Calculated properties

- monoclinic ZrO2 [P21/c], C on O's site next to Cl on O's site, charge -1, on the O site with 4 Zr at 2.15 to 2.27 Å and the O site with 3 Zr at 2.05 to 2.16 Å, atom: Cl with 4 Zr at 2.43 to 2.93 Å, 7 O at 2.60 to 3.05 Å and 1 C at 2.82 Å, part of the defect: PBEsol ΔSCF on r2SCAN geometries (remark: such values missed their lab check, which had only other elements) Cl 2p core-level shift with respect to Cl_O in the +1 charge state -0.64 eV
- α-Al2O3, complex formed by chlorine on the oxygen site and carbon on the oxygen site, charge +1, atom: Cl with 1 C at 1.99 Å, 3 Al at 2.16 to 2.27 Å and 1 O at 2.58 Å, part of the defect: HSE06 ΔSCF on r2SCAN geometries (remark: such values missed their lab check, which had only other elements) Cl 2p core-level shift with respect to Cl_O in the +1 charge state 0.52 eV